Simulation summary

gas-phase reaction ZnF(OH) → ZnF + OH by ωB97M-V//PBE0-D3(BJ) (remark: not checked against measurements) → bond dissociation enthalpy at 298 K 402.6 kJ/mol, Gibbs energy of reaction at 298 K and 1 bar 361 kJ/mol, Gibbs energy of reaction at 500 K and 1 bar 332 kJ/mol, Gibbs energy of reaction at 700 K and 1 bar 304 kJ/mol
gas-phase reaction Co(vtms)(CO)2(NO) → Co(CO)2(NO) + SiMe3(vinyl), vtms: vinyltrimethylsilane by r2SCAN-D4//PBE0-D3(BJ) (remark: this method missed its lab check; the functionals disagree widely; the program warned about an electronic state) → bond dissociation enthalpy at 298 K 147.4 kJ/mol